At the hybrid DFT (HSE06) level, the europium terbium plutonium oxide Eu2TbPuO6 (C2/m) (remark: 4f levels left out) shows a computed band gap of 0.14 eV.